First-principles data

| formula | space group | method | result |
|---|---|---|---|
| FePtPd2 | P3m1 | v2-sregTM | electronic DOS in a window of about ±0.2 eV centered on the Fermi energy 0.850 states/eV per atom; mean Fermi speed 4.029 10⁵ m/s; degree of spin polarisation around EF -11.31 %; maximum local spin moment 3.012 μ_B |
| Sc4Y3Te | Cmmm | PBEsol | electronic DOS in a window of about ±0.2 eV centered on the Fermi energy 1.696 states/eV per atom |